{"compound": "Cd4S5Te2Zn3", "space_group": "#160", "system": "under 3 GPa pressure", "method": "r2SCAN", "remark": "without LO-TO splitting", "ω_max(Γ) [cm^-1]": 342}
{"compound": "antiperovskite InLa3O", "space_group": "#221", "method": "HSE06", "remark": "without LO-TO splitting", "ω_max(Γ) [cm^-1]": 339}
{"compound": "CuSiO3", "space_group": "Pmma", "system": "+1% biaxial strain in the (001) plane", "method": "r2SCAN+D3(BJ)", "remark": "not the ground state; without LO-TO splitting", "ω_max(Γ) [cm^-1]": 1095}
{"compound": "SnZrSiGeO7", "space_group": "P1", "method": "PBEsol", "remark": "without LO-TO splitting", "ω_max(Γ) [cm^-1]": 921}